Computed values

Calculations on the elementary step OH* + * → H* + O* on Mo(110) with 8.0 O/nm² pre-adsorbed (1.12 nm² surface supercell) with optB88-vdW//rev-vdW-DF2 (remark: not checked against measurements) yield a surface reaction energy ΔE, each adsorbate in its own cell of -0.59 eV.
Calculations on the reaction [C4H7O]* + Ru(chd)(CO)3 → [C4H7O]Ru(chd)(CO)2* + CO (Ru(chd)(CO)3 = tricarbonyl(1,3-cyclohexadiene)ruthenium) at a full inhibitor layer of butanal (bound by butanal → C4H7O* + ½ H2; 3.8 per nm²) on bare Ru(0001) (1.57 nm² cell) with rev-vdW-DF2//r2SCAN+rVV10 (remark: not checked against measurements) yield an energy of the adsorbed products relative to the separated reactants of 1.28 eV and a reaction energy from the separated reactants to the separated products of 1.29 eV.